Calculated properties

| compound | system | method | remark | isotropic part of the ¹¹⁵In hyperfine tensor [MHz] | principal ¹¹⁵In hyperfine coupling constant of least magnitude [MHz] | middle eigenvalue of the In-115 hyperfine matrix (ordered by magnitude) [MHz] | principal hyperfine parameter A_ii of ¹¹⁵In (largest in magnitude) [MHz] |
|---|---|---|---|---|---|---|---|
| amorphous InGaZnO4 generated with a cooling rate of 270 K/ps | In atom (neighbours O at 2.14, 2.14, 2.16, 2.18 and 2.24 Å; nearest metal Zn at 3.08 Å; 2.29 Å from the defect) at an O vacancy (charge +1; the missing O was bonded to 2 In, 1 Ga and 1 Zn; nearest metals Ga at 1.9 Å, Zn at 2.0 Å, In at 2.2 Å, In at 2.3 Å and Ga at 3.7 Å) | r²SCAN | not checked against measurements; a learned potential made the glass; it may ionize in a larger cell; this method's Ga and In couplings were 30 to 70% too small in two measured radicals; the isotropic part lacks core polarization; this form is never the stable one in HSE06 | 863 | 852 | 853 | 884 |
| a-InGaZnO (In:Ga:Zn = 1:3:2) | In atom (neighbours O at 2.04, 2.11, 2.11, 2.18 and 2.20 Å; nearest metal Zn at 2.97 Å; 4.32 Å from the defect) at an O vacancy (charge +1; the missing O was bonded to 1 In, 1 Ga and 2 Zn; nearest metals Ga at 1.6 Å, Zn at 1.9 Å, Zn at 2.3 Å, In at 2.7 Å and Ga at 3.5 Å) | HSE06 on r2SCAN geometries | not checked against measurements; a learned potential made the glass; this method's Ga and In couplings were 30 to 70% too small in two measured radicals; the isotropic part lacks core polarization; this form is never the stable one in HSE06 | 55.7 | 52.4 | 53.2 | 61.6 |
| a-InGaZnO (In:Ga:Zn = 2:1:1) | In atom (neighbours O at 2.11, 2.15, 2.16, 2.24, 2.34 and 2.53 Å; nearest metal Ga at 3.14 Å; 2.52 Å from the defect) at interstitial H (charge 0; as H on metal; nearest metals Zn at 1.7 Å, In at 2.5 Å, Ga at 2.6 Å, In at 2.7 Å and In at 2.7 Å) | HSE06 on r2SCAN geometries | a learned potential made the glass; this method's Ga and In couplings were 30 to 70% too small in two measured radicals; the isotropic part lacks core polarization; this form is never the stable one in HSE06 | -106 | -102 | -108 | -108 |